Ca5Ag2Al in #69, Sn_Al, 1 in every 4 substituted by PBEsol -> density of states within about 0.4 eV of the Fermi level 0.701 states/eV per atom
MgZn4Se4Te(010) slab in #44, film thickness 4.1 Å by r²SCAN -> calculated smallest direct gap 2.515 eV